Calculated properties

monoclinic SrZnGe₂O₆ (#15) / r²SCAN / average QTAIM charge of Sr 1.65 e / average QTAIM charge of Zn 1.34 e / average QTAIM charge of Ge 2.50 e / average QTAIM charge of O -1.33 e
KSrRhO3 (C2/m) / r²SCAN / Fermi-level density of states 0.28 per eV per atom